Within r2SCAN, monoclinic HgTl2PbBr4 [C2/m] (-0.5% (100) biaxial strain) is found to have a hole effective mass (harmonic mean over directions) of 0.532 m0, an energy difference ΔE with respect to the unstrained lattice of 0.127 meV/atom and a mean biaxial stress (tension positive) of -0.113 GPa.

Within PBEsol, monoclinic CaPb3Ge2O8 [C2] (ε = +1% along [010], all other strain components zero) (remark: doubtful) is found to have a hole effective mass (harmonic mean over directions) of 1.177 m0.

monoclinic Pb2LaNbO6 [C2/m] was studied in mBJ, where its hole effective mass (harmonic mean over directions) equals 0.984 m0.

Within SCAN+rVV10, ZnO (zinc monoxide) (-2.4% (10-10) biaxial strain) is found to have a hole effective mass (harmonic mean over directions) of 0.559 m0, an energy difference ΔE with respect to the unstrained lattice of 8.818 meV/atom and a mean biaxial stress (tension positive) of -4.691 GPa. In experiments on unstrained ZnO (wurtzite, P63mc), the hole mass is 0.59 m_e (single value).

tetragonal ordered Ba0.5Sr0.5CuSF [P4mm] was studied in r2SCAN, where its hole effective mass (harmonic mean over directions) equals 1.044 m0, its G_VRH equals 34.00 GPa, its polycrystalline Young's modulus (Hill) equals 88.04 GPa, its C11 equals 128.9 GPa and its C12 equals 34.47 GPa.

Within LDA, tetragonal Hg2Pb3S4Se [I-4m2] is found to have a hole effective mass (harmonic mean over directions) of 0.592 m0.

Within HISS, α-O [C2/m] (at 3 GPa) (remark: doubtful) is found to have a hole effective mass (harmonic mean over directions) of 3.402 m0.

Within LDA, monoclinic C8H2Cl4O4 [C2/m] (P = 4.5 GPa) (remark: doubtful) is found to have a hole effective mass (harmonic mean over directions) of 2.962 m0.

Within PBEsol, chalcopyrite cadmium tin diphosphide [I-42d] (applied [110]–[001] shear of +1.8%) is found to have a hole effective mass (harmonic mean over directions) of 0.087 m0, an energy difference ΔE with respect to the unstrained lattice of 1.046 meV/atom and a tangential stress of 0.747 GPa.

rhombohedral ordered CsPbAs0.5P0.5 [R3m] was studied in PBEsol, where its hole effective mass (harmonic mean over directions) equals 0.409 m0.

tetragonal K5AgO2Se [P4/mmm] (+1% uniaxial strain parallel to [001]) was studied in r²SCAN+rVV10 (remark: doubtful), where its hole effective mass (harmonic mean over directions) equals 2.256 m0.

orthorhombic SiCl2F3I [Cmce] (P = 1 GPa) was studied in N12, where its hole effective mass (harmonic mean over directions) equals 1.329 m0.

BeMnS2 [I-42d] was studied in mBEEF, where its hole effective mass (harmonic mean over directions) equals 2.191 m0, its maximum local spin moment equals 4.345 μB and its median of the optical transition energies equals 7.209 eV.

Within vdW-DF2, rhombohedral Mg2AlBiO6 [R3] (remark: doubtful) is found to have a hole effective mass (harmonic mean over directions) of 2.231 m0.

Within rVV10, monoclinic C8H6Te2 [P21/c] (P = 0.5 GPa) is found to have a hole effective mass (harmonic mean over directions) of 0.936 m0.

monoclinic ordered PbS0.75Te0.25 [C2/m] was studied in r2SCAN (remark: doubtful), where its hole effective mass (harmonic mean over directions) equals 0.152 m0.

rhombohedral NaLi2Rh3S6 [R-3] was studied in PBEsol, where its hole effective mass (harmonic mean over directions) equals 1.249 m0.

orthorhombic ordered K2CuAs0.5Sb0.5 [Amm2] (ε = -3% along [100], all other strain components zero) was studied in r2SCAN (remark: doubtful), where its hole effective mass (harmonic mean over directions) equals 1.809 m0.

Within PBEsol, rhombohedral Zn4Mg3Se3Te4 [R3m] is found to have a hole effective mass (harmonic mean over directions) of 0.330 m0.

Within PBEsol, trigonal BaBiSbO6 [P312] (remark: doubtful: two programs disagree under PBEsol) is found to have a hole effective mass (harmonic mean over directions) of 4.361 m0.

Within r2SCAN, tetragonal Na2H4InO4F [P4/nmm] (remark: doubtful) is found to have a hole effective mass (harmonic mean over directions) of 5.017 m0.

Within r2SCAN, PbCdSnS3 [Imm2] is found to have a hole effective mass (harmonic mean over directions) of 0.238 m0.

Within r2SCAN, α-divanadium pentoxide [Pmmn] (applied [001]–[010] shear of +3%) is found to have a hole effective mass (harmonic mean over directions) of 2.530 m0, an energy difference ΔE with respect to the unstrained lattice of 1.415 meV/atom and a tangential stress of 1.201 GPa.

Within r²SCAN+D3(BJ), cubic CO2 (carbon dioxide) [Pa-3] (P = 3 GPa) is found to have a hole effective mass (harmonic mean over directions) of 3.440 m0.

trigonal BeZn2Se2Te [P3m1] was studied in PBEsol+SOC, where its hole effective mass (harmonic mean over directions) equals 0.250 m0.

Cs2NaMnClF5 [I4mm] was studied in PBEsol, where its hole effective mass (harmonic mean over directions) equals 6.250 m0 and its maximum local spin moment equals 3.566 μB.

CaCdPH [P63mc] (-2% biaxial strain in the (0001) plane) was studied in PBEsol, where its hole effective mass (harmonic mean over directions) equals 0.481 m0, its energy difference ΔE with respect to the unstrained lattice equals 6.097 meV/atom and its mean biaxial stress (tension positive) equals -2.635 GPa.

orthorhombic HfZr2SiO8 [Immm] was studied in PBEsol, where its hole effective mass (harmonic mean over directions) equals 1.728 m0.

β-beryllium monoxide (+2% (100) biaxial strain) was studied in r2SCAN, where its hole effective mass (harmonic mean over directions) equals 3.447 m0, its median of the optical transition energies equals 14.89 eV, its energy difference ΔE with respect to the unstrained lattice equals 7.262 meV/atom and its mean biaxial stress (tension positive) equals 8.374 GPa.

Within optB86b-vdW, triclinic ordered BeSiP1.5As0.5 [P1] (P1 chemical order, 58% hetero-pairs) is found to have a hole effective mass (harmonic mean over directions) of 0.325 m0.

Within vdW-DF-C09, Li2SnTe3 [Imm2] (remark: doubtful) is found to have a hole effective mass (harmonic mean over directions) of 1.008 m0.

monoclinic Al2TeS4 [C2/m] was studied in GLLB-SC, where its hole effective mass (harmonic mean over directions) equals 1.126 m0.